First-principles data

gas-phase reaction Si(iBu)F3 → SiF3 + iBu
functional: PBE0-D3(BJ)
Si-C distance to the leaving ligand in the reactant: 1.836 Å
total Wiberg-Mayer bond order to the leaving ligand: 0.86
relaxed force constant of the bond that breaks: 318 N/m
Bader charge on the leaving ligand in the reactant: -0.64 e
electronic dissociation energy to unrelaxed fragments: 446 kJ/mol

gas-phase reaction SiPhF3 → SiF3 + Ph
functional: PBE0-D3(BJ)
Si-C distance to the leaving ligand in the reactant: 1.828 Å
total Wiberg-Mayer bond order to the leaving ligand: 0.84
relaxed force constant of the bond that breaks: 343 N/m
Bader charge on the leaving ligand in the reactant: -0.67 e
electronic dissociation energy to unrelaxed fragments: 464 kJ/mol

the gas-phase reaction SiMe3(Me-amd) → SiMe2(Me-amd) + Me, Me-amd: N,N'-dimethylacetamidinato
functional: PBE0-D3(BJ)
Si-C distance to the leaving ligand in the reactant: 1.880 Å
total Wiberg-Mayer bond order to the leaving ligand: 0.87
relaxed force constant of the bond that breaks: 274 N/m
Bader charge on the leaving ligand in the reactant: -0.72 e
electronic dissociation energy to unrelaxed fragments: 428 kJ/mol

gas-phase reaction Si(tBu)F3 → SiF3 + tBu
functional: PBE0-D3(BJ)
Si-C distance to the leaving ligand in the reactant: 1.850 Å
total Wiberg-Mayer bond order to the leaving ligand: 0.81
relaxed force constant of the bond that breaks: 300 N/m
Bader charge on the leaving ligand in the reactant: -0.64 e
electronic dissociation energy to unrelaxed fragments: 409 kJ/mol

gas-phase reaction Si(CF3)Cl3 → SiCl3 + CF3
functional: PBE0-D3(BJ)
Si-C distance to the leaving ligand in the reactant: 1.930 Å
total Wiberg-Mayer bond order to the leaving ligand: 0.74
relaxed force constant of the bond that breaks: 262 N/m
Bader charge on the leaving ligand in the reactant: -0.71 e
electronic dissociation energy to unrelaxed fragments: 349 kJ/mol